{"compound": "monoclinic Be2CdMgS4", "space_group": "Pc", "method": "r²SCAN+rVV10", "E_f [eV atom⁻¹]": -1.2}
{"compound": "tetragonal La3CSb", "space_group": "P4/mbm", "method": "DFT (r2SCAN)", "E_f [eV atom⁻¹]": -0.7}
{"compound": "KBa7Sr7Gd(O2)16", "space_group": "P1", "method": "DFT (r2SCAN)", "E_f [eV atom⁻¹]": -2.1}
{"compound": "monoclinic CdPd5", "space_group": "C2/m", "method": "DFT-LDA", "E_f [eV atom⁻¹]": -0.2}
{"compound": "rhombohedral Al2PtMgO6", "space_group": "R3", "method": "DFT (r2SCAN)", "E_f [eV atom⁻¹]": -2.4}
{"compound": "hexagonal Ti3Sc2B2C4", "space_group": "P63/mmc", "method": "DFT (r2SCAN)", "E_f [eV atom⁻¹]": -0.8}
{"compound": "tetragonal Sr2C", "space_group": "P42/mnm", "method": "r²SCAN+D3", "E_f [eV atom⁻¹]": 0.5}
{"compound": "hexagonal In5Ba2B4N4", "space_group": "P-6m2", "method": "DFT (PBEsol)", "E_f [eV atom⁻¹]": -0.8}
{"compound": "tetragonal Sn2ThS4", "space_group": "I4/mmm", "method": "HSE06+D3", "E_f [eV atom⁻¹]": -1.2}
{"compound": "rhombohedral GaCoLa2O6", "space_group": "R-3", "method": "r²SCAN+U", "E_f [eV atom⁻¹]": -2.8}
{"compound": "tetragonal Ta2LaKO7", "space_group": "P4122", "method": "DFT (PBEsol)", "E_f [eV atom⁻¹]": -3.0}
{"compound": "Ba4Zn3GeF16", "space_group": "P1", "method": "DFT (r2SCAN)", "E_f [eV atom⁻¹]": -3.3}